First-principles data

Crystal & Symmetry & System & Method & Remark & Result \\
\hline
IGZO & P2/m, No. 10 & complex formed by F in an interstitial position and F in an interstitial position, ordered cation arrangement, net magnetization 0 μB (q = 0), 1 μB (q = -1), local-minimum rather than ground-state structure for q = 0 & r²SCAN & it has rearranged away from the named sites; one charge is never the lowest (negative U); one vibration describes it poorly; such values missed their lab check & effective phonon energy ħΩ in charge state 0, along the 0/-1 configuration coordinate 27 meV; effective phonon energy ħΩ in charge state -1, along the 0/-1 configuration coordinate 49 meV \\
wurtzite gallium(III) nitride & P6_3mc, No. 186 & complex formed by B on the Ga site and Fe on the Ga site, spin state with total moment 4 μB for defect charge +1 and 5 μB for defect charge 0 & HISS & may be a broken-symmetry spin state; such values missed their lab check & effective phonon energy ħΩ in charge state +1, along the +1/0 configuration coordinate 38 meV; reorganisation energy λ for q = 0, starting at the q = +1 equilibrium geometry 1.14 eV; Huang–Rhys factor S for relaxation in charge state 0 from the geometry of charge state +1 18; effective phonon energy ħΩ in charge state 0, along the +1/0 configuration coordinate 59 meV; PL band width W(0 K) for electron capture by the +1 state 0.33 eV \\
rutile titania & - & Rh on the Ti site, spin state with total moment 3 μB for defect charge +2 and 2 μB for defect charge +1 & DD-r2SCAN & depends on the cell's size; such values missed their lab check & effective phonon energy ħΩ in charge state +2, along the +2/+1 configuration coordinate 28 meV; reorganisation energy λ for q = +1, starting at the q = +2 equilibrium geometry 0.82 eV; Huang–Rhys factor S for relaxation in charge state +1 from the geometry of charge state +2 28; effective phonon energy ħΩ in charge state +1, along the +2/+1 configuration coordinate 23 meV; PL band width W(0 K) for electron capture by the +2 state 0.44 eV \\